r2SCAN+rVV10 gives SiO2(01-11) (P3221)/Mg2Sn(110) (Fm-3m) a W_sep of 1.45 J/m2, a shortest nearest-neighbour distance across the interface of 1.97 Å and an interface dipole potential step ΔV of -0.17 eV.
r2SCAN+rVV10 predicts that TiSi2(010) (Cmcm)/Pb2ZrTiO6(110) (I4mm) [perovskite (100)] (remark: this method failed a lab check: work of separation) has a W_sep of 1.79 J/m2.
r2SCAN+rVV10 predicts that Pbca PdSe2(001) on C2/c V2Se9(110) has a W_sep of 0.28 J/m2, a shortest nearest-neighbour distance across the interface of 2.82 Å and an interface dipole potential step ΔV of -0.39 eV.
r2SCAN+rVV10 gives R3m NiS(11-20) on Im-3m K(110) a W_sep of 1.70 J/m2, a shortest nearest-neighbour distance across the interface of 2.93 Å and a Φ(NiS) − Φ(K) of 3.29 eV.
r2SCAN+rVV10 predicts that Ir3Si4(100) (Pnma)/ZnSe(100) (F-43m) (remark: this method failed a lab check: work of separation) has a W_sep of 1.26 J/m2.
r2SCAN+rVV10 gives CdSe(110) (F-43m)/As2Te3(201) (C2/m) a W_sep of 0.26 J/m2, a shortest nearest-neighbour distance across the interface of 3.00 Å and an interface dipole potential step ΔV of 0.46 eV.
r2SCAN+rVV10 gives P4/mmm TiAlN2(001) [rock salt (100)] on P63/mmc Ti2AlN(0001) a W_sep of 3.04 J/m2, a shortest nearest-neighbour distance across the interface of 2.46 Å and a Φ(TiAlN2) − Φ(Ti2AlN) of -3.17 eV.
r2SCAN+rVV10 predicts that Ag(111) on top of Li-terminated LiAlO2(101) (γ-LiAlO2 structure) (remark: this method failed a lab check: a work of adhesion's change between two substrates) has a W_sep of 0.54 J/m2, a W_adh (upper limit 2 × metal surface energy) of 0.54 J/m2 and a contact angle of 125 degrees.
r2SCAN+rVV10 predicts that P-6m2 GaSe(0001) on C2/m AlNbO4(20-1) has a W_sep of 0.18 J/m2, a shortest nearest-neighbour distance across the interface of 2.99 Å and an interface dipole potential step ΔV of -0.19 eV.
r2SCAN+rVV10 gives Ra(110) (Im-3m)/AgI(110) (F-43m) (remark: this method failed a lab check: work of separation) a W_sep of 1.17 J/m2.
r2SCAN+rVV10 gives Ag(111) on top of MgWO4(010) (wolframite structure) (remark: this method failed a lab check: a work of adhesion's change between two substrates) a W_sep of 0.55 J/m2, a W_adh (upper limit 2 × metal surface energy) of 0.55 J/m2 and a contact angle of 124 degrees.
r2SCAN+rVV10 predicts that P21/m V2O5(001) on P-3m1 Pr2O2S(0001) has a W_sep of 0.49 J/m2, a shortest nearest-neighbour distance across the interface of 2.61 Å and an interface dipole potential step ΔV of 1.99 eV.
r2SCAN+rVV10 predicts that V3B2(100) (P4/mbm)/GeO2(10-10) (P3121) (remark: this method failed a lab check: work of separation) has a W_sep of 4.00 J/m2.
r2SCAN+rVV10 gives P63mc AlN(0001)B on F-43m GaN(111)A a W_sep of 6.22 J/m2, a shortest nearest-neighbour distance across the interface of 1.92 Å and an interface dipole potential step ΔV of -1.05 eV.
r2SCAN+rVV10 gives CuAlS2(101) (I-42d)/AlP(110) (F-43m) a W_sep of 0.71 J/m2, a shortest nearest-neighbour distance across the interface of 2.16 Å and an interface dipole potential step ΔV of 0.27 eV.
r2SCAN+rVV10 gives P6/mmm TaB2(10-12) on I4/mmm TaNi2(001) a W_sep of 5.10 J/m2, a shortest nearest-neighbour distance across the interface of 2.03 Å and a Φ(TaB2) − Φ(TaNi2) of -0.22 eV.
r2SCAN+rVV10 predicts that Pr(0001) (P63/mmc)/Pt2B(0001) (P63/mmc) has a W_sep of 3.69 J/m2, a shortest nearest-neighbour distance across the interface of 2.77 Å and a Φ(Pr) − Φ(Pt2B) of -2.13 eV.
r2SCAN+rVV10 gives NdSF(001) (P4/nmm)/Sr3V2O8(0001) (R-3m) a W_sep of 0.56 J/m2, a shortest nearest-neighbour distance across the interface of 2.19 Å and an interface dipole potential step ΔV of 2.36 eV.
r2SCAN+rVV10 predicts that C2/c Cu6Sn5(100) on Pm-3m ScF3(110) (remark: this method failed a lab check: work of separation) has a W_sep of 0.36 J/m2.
r2SCAN+rVV10 gives Au(110) (Fm-3m)/SrN6(011) (Fddd) (remark: this method failed a lab check: work of separation) a W_sep of 0.53 J/m2.
r2SCAN+rVV10 predicts that HfS2(0001) (P-3m1)/AlSb(110) (F-43m) has a W_sep of 0.20 J/m2, a shortest nearest-neighbour distance across the interface of 3.48 Å and an interface dipole potential step ΔV of 0.27 eV.
r2SCAN+rVV10 predicts that Pd3Sn(100) (Pm-3m)/Mo(100) (Im-3m) has a W_sep of 4.03 J/m2, a shortest nearest-neighbour distance across the interface of 2.52 Å and a Φ(Pd3Sn) − Φ(Mo) of 0.98 eV.
r2SCAN+rVV10 predicts that CoAl(110) on top of MoSi2(110) (molybdenum disilicide structure) has a W_sep of 4.14 J/m2, a W_adh (upper limit 2 × metal surface energy) of 4.14 J/m2, a contact angle of 57 degrees and an interfacial distance of 2.14 Å.
r2SCAN+rVV10 predicts that Zr5Al3C(10-10) (P63/mcm)/AgScO2(0001) (R-3m) (remark: this method failed a lab check: work of separation) has a W_sep of 3.18 J/m2.